Simulation summary

Formula & Case & Theory & Remark & NQCC C_Q for ¹⁷O [MHz] & EFG asymmetry parameter η \\
\hline
a-InGaZnO$_{4}$ cooled at a rate of 3 × 10¹² K/s & O atom (neighbours Ga at 1.82 Å (which has 4 O), Zn at 2.04 Å (4 O), In at 2.15 Å (5 O); 4.0 Å from the defect) at an O vacancy (charge 0; the missing O was bonded to 2 In and 1 Zn; nearest metals Zn at 1.6 Å, In at 1.9 Å, In at 1.9 Å, Ga at 3.3 Å and Zn at 3.6 Å) & HSE06 on r2SCAN geometries & such values missed their lab check; a learned potential made the glass & 3.87 & 0.64 \\